compound; space group; case; method; remark; DOS within ~0.2 eV of E_F [states/eV per atom]
Ta3Au2; I4/mmm; (001) face, thickness t = 22.8 Å; DFT (r2SCAN); -; 0.690
Mg3RhCu2; P4/mmm; (110) surface, 6.6 Å film; rev-vdW-DF2; doubtful; 0.378